compound & symmetry & system & method & total energy per atom referenced to zero strain [meV/atom] & average in-plane stress (σxx + σyy)/2 (tensile > 0) [GPa] \\
\hline
SiSn & #186 & biaxial ε∥ = +0.5%, (0001) plane & TPSS & 0.606 & 0.681 \\
Pb5S3Te2 & #166 & under biaxial strain of +1.6% in the (0001) plane, other dimensions fixed & DFT (PBE) & 4.890 & 1.577 \\